DFT results

Au3BiTe4 (C2/m) | r2SCAN | volume 27.7 Å³ per atom
orthorhombic BSeCl (Amm2), uniaxially strained by +2% along [010] | PET-OMAD-S+D3(BJ) (machine-learned potential) (remark: doubtful: it relaxed to a cell whose proportions differ from the given one's by over 8%) | volume 22.8 Å³ per atom
TiTaCuC (R3m) | PBEsol | volume 13.1 Å³ per atom
tetragonal AgCu8 (I4/mmm), +2.4% equibiaxial strain in (001) | EAM (force field) | volume 12.6 Å³ per atom
Ni3In (Pm-3m), +1% uniaxial strain along [110] | r²SCAN+rVV10 | volume 12.6 Å³ per atom
tetragonal Ba3Eu3Ca2Mg4 (I4/mmm) | r2SCAN (remark: not the ground state) | volume 41.5 Å³ per atom
orthorhombic GaAl2BP4 (Pmm2) | SevenNet-l3i5 (machine-learned potential) | volume 17.7 Å³ per atom
orthorhombic Ca3SeC3 (Cmmm), uniaxially strained by +1.5% along [010] | PET-MAD-S 1.6+D3(BJ) (machine-learned potential) | volume 20.9 Å³ per atom